DFT results

Q: What does r2SCAN+rVV10 give for tetrakis(dimethylamido)hafnium adsorbed on a full inhibitor layer of aniline (bound by aniline → C6H6N* + ½ H2; 1.9 per nm²), less one molecule per cell, on bare Ru(0001) (1.57 nm² cell)?
A: The nearest-neighbour distance from the molecule's Hf to surface Ru is 2.86 Å, the precursor Hf height above the top non-hydrogen atom of the undisturbed layer is 0.3 Å and the net Bader charge on the adsorbed molecule is 0.05 e.